Simulation summary

* Re2AlB2 (Cmmm): r2SCAN meta-GGA cell volume per atom 10.6 Å³ per atom